Computed values

| crystal | space group | case | theory | remark | result | measured |
|---|---|---|---|---|---|---|
| nitratine (NaNO3) | R-3c | - | GGA-PBEsol | - | min. optical phonon freq. at Γ (imag. as negative) 68.00 cm-1; ⟨ε∞⟩ 2.281; directionally averaged long-wavelength refractive index 1.510; birefringence (ne − no) -0.231 | refractive index = 1.5 (nitratine, at 589 nm, mean refractive index), size of the birefringence = 0.25 (calcite type, single crystal, optically negative) |
| Ni-Cu-Al compound NiCu₂Al | F4̄3m | - | rVV10 | - | min. optical phonon freq. at Γ (imag. as negative) 168.3 cm-1 | - |
| KBaZrNbO₆ | F4̄3m | - | GGA-PBEsol | - | min. optical phonon freq. at Γ (imag. as negative) 103.6 cm-1; ⟨ε∞⟩ 5.358; directionally averaged long-wavelength refractive index 2.315; birefringence (ne − no) 0.000 | - |
| potassium copper bismuth bromide K₂CuBiBr₆ | Fm3̄m | - | PET-MAD-S 1.6 (machine-learned potential) | - | min. optical phonon freq. at Γ (imag. as negative) -41.09 cm-1 | - |
| barium lead tin oxide Ba₂PbSnO₆ | P4/mmm | - | MACE-MPA-0 (machine-learned potential) | - | min. optical phonon freq. at Γ (imag. as negative) 69.22 cm-1 | - |
| HfSeTe | - | ultrathin sheet | PET-OMAD-S (machine-learned potential) | - | min. optical phonon freq. at Γ (imag. as negative) 89.72 cm-1 | - |
| rock-salt InN | Fm-3m | +0.75% uniaxial strain along [001] | r²SCAN | - | min. optical phonon freq. at Γ (imag. as negative) 254.9 cm-1 | - |
| Ti | P6/mmm | - | GGA-PBEsol | - | min. optical phonon freq. at Γ (imag. as negative) 136.6 cm-1 | - |
| aluminum oxide Al₂O₃ | R3m | - | GGA-PBEsol | - | min. optical phonon freq. at Γ (imag. as negative) 225.7 cm-1 | - |
| CrSi2 | P6422 | - | PET-OMat-S+D3(BJ) (machine-learned potential) | - | min. optical phonon freq. at Γ (imag. as negative) 216.4 cm-1 | - |
| ordered HgS₀.₅Se₀.₅ | P3m1 | -3.6% biaxial strain in the (0001) plane | GGA-PBE | - | min. optical phonon freq. at Γ (imag. as negative) 19.61 cm-1 | - |
| indium hafnium oxide In₂Hf₂O₇ | C2/m | - | GGA-PBEsol | - | min. optical phonon freq. at Γ (imag. as negative) 26.92 cm-1; ⟨ε∞⟩ 3.964; directionally averaged long-wavelength refractive index 1.991 | - |
| barium strontium titanium oxide Ba₂SrTi₃O₉ | P3m1 | - | GGA-PBE | - | min. optical phonon freq. at Γ (imag. as negative) 92.15 cm-1; ⟨ε∞⟩ 5.654; directionally averaged long-wavelength refractive index 2.378; birefringence (ne − no) -0.123 | - |
| Pt2Ru2GeSi3 | Pm | - | MACE-MPA-0 (machine-learned potential) | - | min. optical phonon freq. at Γ (imag. as negative) 69.34 cm-1 | - |
| W-Mo compound W₂Mo | P3̄m1 | +1.5% biaxial strain in the (0001) plane | EAM (force field) | - | min. optical phonon freq. at Γ (imag. as negative) 137.5 cm-1 | - |
| titanium oxide TiO₂ | Fd3̄m | at 4.5 GPa | GGA-PBE | doubtful | min. optical phonon freq. at Γ (imag. as negative) -121.3 cm-1 | - |